DFT results

single-layer MoS2 in which S has been replaced by Cl at a density of 2.9 per square nanometre, recoil ejection of MoCl2 from the surface, E_kick = 13.12 eV away from the surface along its normal, on MoCl2 as a whole incl. bridging ligands, single run, 4 Mo-S and 4 Cl-Mo anchoring bonds, Mo 1.90 Å below the topmost atom, 1.40 nm² cell, 0 K by r2SCAN molecular dynamics → MoCl2 center-of-mass kinetic energy along the surface normal at 159.54 fs 1.51 eV, MoCl2 center-of-mass kinetic energy along the surface normal at 199.58 fs 1.16 eV, MoCl2 center-of-mass kinetic energy along the surface normal at 242.05 fs 0.89 eV, MoCl2 center-of-mass kinetic energy along the surface normal at 297.26 fs 0.74 eV